Computed values

one Sc atom filling a single Si vacancy 1.6 Å beneath the Ni/Si-terminated (010) facet of NiSi (cell edges b₀ < a₀ < c₀) was studied in rev-vdW-DF2, where its z(Sc) − z(top atoms of clean surface) equals -1.47 angstrom, its displacement Δr of Sc from its nominal lattice site equals 0.34 angstrom, its nearest Sc–Ni separation equals 2.42 angstrom, its nearest Sc–Si separation equals 2.78 angstrom, its Bader charge on Sc equals 1.39 e and its greatest distance moved by a host atom equals 0.46 angstrom.